First-principles data

| compound | space group | case | functional | remark | result |
|---|---|---|---|---|---|
| SiCl3* dissociation to SiCl2* and Cl* on C54-phase TiSi2(131) with mixed Si/Ti termination (indexed with a < b < c) | - | - | harmonic transition-state theory on rev-vdW-DF2 | this method missed its lab check on barriers | log10 of the forward rate constant in s⁻¹ at 200 °C 12.2; log10 of the forward rate constant in s⁻¹ at 300 °C 12.3; log10 of the forward rate constant in s⁻¹ at 400 °C 12.4; log10 of the reverse reaction rate per site in s⁻¹ at unit coverages and 300 °C 1.9 |
| BCl3 on a distorted clean cubic TaN(100) surface | - | coverage 0.65 per nm², intact | r2SCAN+rVV10 | distant slab atoms move, so it may depend on the cell's size; the thin slab distorts; the surface is metastable, as it has a lower form; a bond of the surface opens | shortest Cl_ads–Ta_surf bond distance 2.60 Å; shortest B_ads–N_surf bond distance 1.48 Å; largest B-Cl bond length change upon adsorption 0.220 Å |
| orthorhombic OsHfSi | Ima2 | r2SCAN structure, axes c < a < b | DFT (PBEsol) | - | Sharvin conductance per unit area through the (111) plane 0.256 ×10¹⁵ S/m² |
| Ru(0001) surface with a 1/4 ML p(2×2) oxygen adlayer in hcp hollow sites | - | C atom (in CH3; bonded to 3 H, and to Ru of the surface) of reacted HfCp2Me2 (split into C11H13Hf (on O) and CH3 (on Ru)), coverage 0.99 per nm² | r2SCAN ΔSCF on r2SCAN+rVV10 geometries | its lab check passed, but had no case like this; other products may be lower | binding energy E_b of the carbon 1s level with respect to the Fermi energy after calibration to one experimental line 282.59 eV |
| α-alumina | R-3c | (C_O + H_i) complex, charge +1, C1 symmetry, local vibrational mode: the highest of 3, mainly a stretch of C-H | DFT (r2SCAN) | - | deuterium isotopic shift Δν in the harmonic approximation (D substituted for the defect H) -855.2 cm⁻¹; harmonic H/D frequency ratio with the defect's H replaced by D 1.364; harmonic vibrational frequency shift on substituting ¹³C for the defect's ¹²C -8.7 cm⁻¹ |
| tetragonal tantalum phosphide | I4_1md | isolated 0.65 nm thick (112) slab, 6 atomic layers, unlike faces with the top one Ta-terminated, 300 K, current along [11-1] | PBEsol + non-self-consistent spin-orbit coupling on rescaled r2SCAN geometries | not checked against measurements; functionals differ widely on its moments | conductance per unit width in the ballistic limit (Fermi energy shifted by -0.2 eV) 2.65 G₀/nm; conductance per unit width in the ballistic limit (Fermi energy shifted by -0.1 eV) 2.95 G₀/nm; conductance per unit width in the ballistic limit (Fermi energy shifted by +0.1 eV) 2.49 G₀/nm; conductance per unit width in the ballistic limit (Fermi energy shifted by +0.2 eV) 2.56 G₀/nm |
| rupture of the Si–N linkage upon HF2⁻ attack on Si(NH2)2F–NHSiH3 (a molecular model of silicon nitride) in aqueous media | - | no further explicit waters, etchant at 1 mol/L, associative path | ωB97M-V/SMD//B3LYP-D4 | this method missed its lab check; the change with temperature is unreliable; probably overstates the barrier, as another protonated group would leave first; with so few waters the separated reactants lie too high, so the etchant seems too reactive; ωB97M-V's Si-N barriers are far below those from measured etch rates | ΔG‡ at 80 °C (maximum rise in G from the reactants or any prior on- or off-path minimum) 49.2 kJ mol⁻¹; lg(k/s⁻¹) per bond from Eyring theory at 80 °C and c(etchant) = 1 mol/L 5.6 |
| gaseous [GaMe2(NMe2)]2 | - | - | PBE0-D3(BJ) | - | molecular dipole moment 0.59 D; orbital energy of the HOMO -6.69 eV; computed HOMO–LUMO gap 6.32 eV; E_ZPE 816.5 kJ mol⁻¹; S°(298 K) 600 J/(mol K); harmonic IR peak position of the most intense band 3003 cm⁻¹ |
| a-Ga-Zn-O (cation ratio Ga:Zn = 5:1) | - | Ga atom (bonded to 5 O; to 4 O without the defect; 3.61 Å from the defect) at an O vacancy (charge +2; the missing O was bonded to 4 Ga; nearest metals Ga at 1.9 Å, Ga at 2.1 Å, Ga at 2.2 Å, Ga at 2.4 Å and Ga at 3.6 Å) | HSE06 on r2SCAN geometries | such values missed their lab check; a learned potential made the glass; the sign means little, as η is near 1 | ⁷¹Ga C_Q -15.9 MHz |
| (111)-oriented silver with a clean surface | - | etch step HF(g) → F (on 1 Ag) + H (on 3 Ag) (HF breaking its H-F bond), 1.15 nm² cell | r2SCAN+rVV10 | - | Bader charge of the reacting F atom at the transition state -0.69 e; Bader charge of the reacting H atom at the transition state 0.11 e |
| gaseous GaF(NMe2)2 | - | - | r2SCAN+rVV10 | - | association energy of two monomers per dimer, negative if bound -2.29 eV |
| CH3C(N)NH2/CoAl(110) with mixed Al/Co termination | - | - | rev-vdW-DF2 | - | Bader charge on the adsorbate (net) -1.19 e; work-function difference between the surface with and without the adsorbate, one adsorbate per 0.91 nm² -1.08 eV; maximum harmonic vibrational wavenumber of the adsorbate 3382 cm⁻¹ |
| gaseous BF(NH3)⁺ | - | doublet, cation of: amminefluoroboron | ωB97X-D3(BJ) | - | distance between the boron and fluorine atoms 1.278 Å; distance between the boron and nitrogen atoms 1.570 Å; F–B–N angle 116 degrees |
| hexagonal molybdenum phosphide | P-6m2 | isolated 0.8 nm thick (0001) slab, 5 atomic layers, both faces Mo-terminated, with 5.5 O atoms/nm² adsorbed in an ordered layer on the top face, 300 K, current along [11-20], by projection on atomic spheres | DFT (r2SCAN) | - | G_ads/G_total (ballistic, adsorbed O) 1.0 %; G_layer/G_total (ballistic, layer 1 from the top, Mo) 29.7 %; G_layer/G_total (ballistic, layer 2 from the top, P) 0.6 %; G_layer/G_total (ballistic, layer 3 from the top, Mo) 34.7 %; G_layer/G_total (ballistic, layer 4 from the top, P) 1.0 %; G_layer/G_total (ballistic, layer 5 from the top, Mo) 33.1 % |
| reconstruction of the clean β-phase Si3N4 (0001) face, with 2.0 N removed per nm² and 3 Cl put in place of each | - | 1.50 nm² cell | rev-vdW-DF2//r2SCAN+rVV10 | a rebuilt layer, which a real surface needn't reach | change in the vacuum level from the unmodified surface, with potentials aligned deep in the slab 0.31 eV |
| Mo(110), with half a layer of O in threefold hollows (2×1) | - | Cl atom (bonded to 3 Mo of the surface) of reacted MoOCl4 (split into Cl3MoO (on Mo and O) and Cl (on Mo)), coverage 0.89 per nm² | RPBE ΔSCF on r2SCAN+rVV10 geometries | not checked against measurements; other products may be lower | Cl 2p3/2 binding energy shift relative to Cl bonded to Mo in gas-phase MoOCl4 (work function of the adsorbate-free surface added) -1.84 eV |
| orthorhombic hafnium disilicide | Cmcm | 0.2 at.% excess Hf | RPBE + transition-state theory with r2SCAN vibrations | the same calculation in r2SCAN missed its lab check on diffusion in compounds; a lower path may exist | Arrhenius activation energy of the c-axis mass-transport diffusion coefficient of Si (not the tracer coefficient) at 300 °C 0.32 eV; base-10 logarithm of the net-transport diffusion coefficient of silicon along [001], as distinct from its tracer value, in cm²/s at 100 °C -9.2; base-10 logarithm of the net-transport diffusion coefficient of silicon along [001], as distinct from its tracer value, in cm²/s at 300 °C -7.7; base-10 logarithm of the net-transport diffusion coefficient of silicon along [001], as distinct from its tracer value, in cm²/s at 400 °C -7.3 |
| cubic RhSr2 | Fm-3m | r2SCAN structure | PBEsol + Boltzmann transport with a constant mean free path | not checked against measurements; the lattice has imaginary phonons at 295 K in one or more functionals | orbital MR (B ⊥ I, Bλ = 100 T nm, three-axis average) 0.38 %; orbital MR (B ⊥ I, Bλ = 1000 T nm, three-axis average) 24 %; orbital Δρ/ρ (B ∥ I, three-axis average, Bℓ = 100 T nm) 0.65 %; orbital Δρ/ρ (B ∥ I, three-axis average, Bℓ = 1000 T nm) 28 % |
| amorphous mixed oxide of indium, gallium and zinc in the atomic proportions 5:1:6 | - | O atom (bonded to 2 In and 1 Zn at 1.99 to 2.16 Å), defect-free, quenched sample 2 | LAK on r2SCAN geometries | such values missed their lab check; a learned potential made the glass | ¹⁷O quadrupole coupling constant (C_Q) 3.96 MHz |
| second transition state in the aqueous cleavage of the Ge-Ge bond of Ge(GeH3)(OH)2-GeH3 (a cluster model of germanium) by HF2⁻ | - | 3 further explicit waters, etchant at 1 mol/L, associative path; at this point: Ge-Ge breaks and H transfer | B3LYP-D4/C-PCM | - | d(Ge–Ge) for the bond to the leaving group 3.135 Å; unsigned wavenumber of the imaginary mode 92 cm⁻¹ |
| cubic scandium trialuminide | Pm-3m | isolated 3.07 nm thick (111) slab, 13 atomic layers, with 3.5 N atoms/nm² adsorbed in an ordered layer on the top face | PBEsol on rescaled r2SCAN geometries | this method missed its lab check on elements' work functions | mean work function φ (upper and lower surfaces) 4.53 eV |
| antipolar orthorhombic (Pbca) ZrO2 | - | clamped to the polar phase's (111) plane at -3% biaxial strain, in its own lowest orientation | DFT (LDA) | not checked against measurements | smallest of the three pseudocubic lattice parameters 4.947 Å; intermediate pseudo-cubic cell parameter 4.974 Å; largest pseudocubic lattice parameter 5.149 Å |
| tetragonal ordered Ge0.25Si0.75 | P-4m2 | Bi_Ge center, an ordered alloy | DFT (r2SCAN) | - | number of unpaired electrons (q = +1) 0.0; number of unpaired electrons (q = 0) 1; Bi site-projected magnetic moment inside the PAW augmentation sphere, defect charge 0 0.00 Bohr magnetons |
| t-HfO2 (112) slab in vacuum (P42/nmc, 8 cation layers) | - | indexed on a 3.6 × 3.6 × 5.2 Å cell, bare | r2SCAN+rVV10 | not checked against measurements; it may have no barrier to the lower form; only metastable | mean bond distance from O to its 2 nearest-neighbor cations at the surface where the vacuum level is higher 2.07 Å; ⟨q_Bader⟩ of O bound to 2 cations at the higher-E_vac surface -1.31 e; mean bond distance from O to its 3 nearest-neighbor cations at the surface where the vacuum level is higher 2.15 Å; ⟨q_Bader⟩ of O bound to 3 cations at the higher-E_vac surface -1.31 e |
| cubic tungsten | Im-3m | Li in solid solution | PBEsol on r2SCAN geometries | the same calculation in r2SCAN missed its lab check on differences between solutes | Q_vac (equilibrium, from the most stable site) 5.19 eV |
| Cl-covered Ge(001)-2×1 | - | reaction SiH4(g) + Cl* → H* + SiH3Cl(g) (exchange with a surface group; the two bonds swap partners) at a surface Ge atom, 2.56 nm² cell | ωB97M-V//r2SCAN+rVV10 with a CCSD(T) cluster correction | not checked against measurements | adsorption energy before reaction, E(adsorbed) − E(separated) -0.16 eV; overall reaction energy, from separated reactants to separated products -0.31 eV; reaction energy excluding product desorption (separated reactants to adsorbed products) -0.57 eV; energy needed to release the adsorbed product into the gas phase 0.26 eV |
| Gd-doped wurtzite AlN with Gd on 8.33% of cation sites | - | (0001) film at +1% biaxial strain, one quasi-random Al44Gd4N48 cell | r2SCAN+rVV10 | this method missed its lab check | high-frequency relative permittivity ε_∞ perpendicular to c 4.55; high-frequency dielectric constant parallel to the c axis 4.69 |
| amorphous mixed oxide of indium, gallium and zinc in the atomic proportions 2:1:1 | - | In atom (bonded to 6 O at 2.09 to 2.58 Å), defect-free, quenched sample 7 | r2SCAN with semicore states | such values missed their lab check, which had only other elements; a learned potential made the glass | C_Q(¹¹⁵In) 156 MHz |
| a single Cu adatom at an A step (with a square microfacet), with W in every second site of its edge, of Cu(111) | - | - | DFT (PBEsol) | the same calculation in r2SCAN+rVV10 missed its lab check on metal adatoms; the added element's arrangement is assumed | adsorption energy at the step foot, relative to the free atom (negative = bound) -4.124 eV |
| gas-phase dissociation BMe3(NH3) → BMe3 + NH3 | - | - | PBE0-D3(BJ)//ωB97X-D3(BJ) | not checked against measurements | ΔE_diss(0 K) 0.57 eV |
| gaseous BMe2(NMe2) | - | name: (dimethylamino)dimethylborane | binary-encounter-Bethe (BEB) theory on Hartree-Fock orbitals with an ωB97M-V threshold | not checked against measurements | 70 eV total electron ionisation (EI) cross-section 15.3 Å²; 100 eV total electron ionisation (EI) cross-section 15.0 Å²; 200 eV total electron ionisation (EI) cross-section 11.9 Å²; 500 eV total electron ionisation (EI) cross-section 6.95 Å²; 1000 eV total electron ionisation (EI) cross-section 4.21 Å² |
| first transition state in the aqueous cleavage of the Ge-O bond of Ge(OH)2F-OSiH3 (a cluster model of SiGe's oxide) by OH⁻ | - | 3 further explicit waters, etchant at 1 mol/L, associative path; at this point: Ge-O forms and 2 H transfers | ωB97M-V/SMD//B3LYP-D4 | - | Ge-O Wiberg bond order (bond to the leaving group) 0.70; intrinsic atomic orbital (IAO) charge on the Ge center 1.75 e; leaving-oxygen IAO charge -0.98 e; forming-bond Ge–O Wiberg index 0.33 |